Formula, Space group, Case, expt., Theory, Remark, Result
ordered Mg0.2Cd0.2Zn0.6Te, No. 44, "(100)-oriented surface, thickness t = 8.8 Å", -, HSEsol, -, ionization energy 5.85 eV
CoLa2MgY, No. 123, -, -, HISS, -, N(E) within ~0.4 eV of EF 0.943 states/eV per atom
Ag3Br5, No. 12, -, -, r2SCAN, -, volume per atom 28.1 Å³ per atom
BaLaSi2Zn2, No. 164, "Cd_Zn defect, 1 in every 8 substituted", -, WC, doubtful: it includes the strain energy of another functional's geometry, ΔE_sub 0.28 eV
double perovskite AlO6Sr2Ta, -, "Sc_Ta defect, 1 in every 4 substituted", -, PBEsol, "doubtful: the moment doesn't fit the electron count, so bands are partly filled on this k-mesh", total magnetic moment per cell 1.332 μB; largest atomic spin magnetic moment 0.096 μB
CsPdTe, No. 12, -, -, SevenNet-0 (machine-learned potential), -, arithmetic mean of the Voigt and Reuss shear moduli 4.57 GPa; Young's modulus (Voigt–Reuss–Hill average) 12.30 GPa; νH 0.345; polycrystalline longitudinal sound velocity 1.889 km s⁻¹; polycrystalline shear wave velocity 0.918 km s⁻¹; elastic Debye temperature θD 91.82 K
C3N4Nb6Ta, No. 8, "Ta_Nb× defect (site 6 of 6), 42-atom cell, chemical potentials of the pure elements", -, PBEsol, -, E_f -0.07 eV
ordered CsNa0.5Li0.5Te0.25Se0.75, No. 42, -, -, PET-OMat-S+D3(BJ) (machine-learned potential), -, arithmetic mean of the Voigt and Reuss shear moduli 9.83 GPa; Young's modulus (Voigt–Reuss–Hill average) 25.25 GPa; max. Γ phonon freq. (computed cell) 284.7 cm^-1; ΔE_mix vs. P-4m2 Cs2NaLiTe2 and P-4m2 Cs2NaLiSe2 8.314 meV/atom; νH 0.284; polycrystalline longitudinal sound velocity 2.816 km s⁻¹
Br2CuFeI2, No. 1, "S_I defect (site 1 of 2), 1 in every 8 substituted", -, PBEsol, -, total magnetic moment per cell 1 μB; largest atomic spin magnetic moment 3.467 μB
Be2Y2SiO7, P-421m, "neutral Be-on-Si antisite, 48-atom cell", -, HSE06, -, computed largest spacing between adjacent energy levels near the Fermi level 5.652 eV; computed HOMO-LUMO gap 0.000 eV; total magnetic moment per cell 2 μB; largest atomic spin magnetic moment 0.324 μB
chalcopyrite As2CdGe, No. 122, "In_Ge defect, 1 in every 8 substituted", -, PBEsol, -, ΔE_sub 0.30 eV
Mg6CuGa2, P-62m, -, -, r2SCAN, -, lattice parameter along the a axis 7.794 Å; length of lattice vector c 3.225 Å
LiSe2TlZn, No. 12, "(010)-oriented surface, thickness t = 4.1 Å", -, LDA, doubtful: it includes the strain energy of another functional's geometry, γ_surf 0.44 J m-2
AgScTe2, No. 113, "(001)-oriented surface, thickness t = 13.7 Å", -, PBEsol, -, ionization energy 5.05 eV
CaRh4Sn2Y, No. 187, "(11-20)-oriented surface, thickness t = 4.4 Å", -, HSE12, doubtful: it includes the strain energy of another functional's geometry, γ_surf 1.36 J m-2
CdO, Fm-3m, "(001) surface, 11.8 Å film", "CdO (Fm-3m): mean surface energy 0.5 J/m² (rough surface enthalpy from heat of dissolution of powder, heat of solution calorimetry)", SevenNet-0 (machine-learned potential), -, γ_surf 0.52 J m-2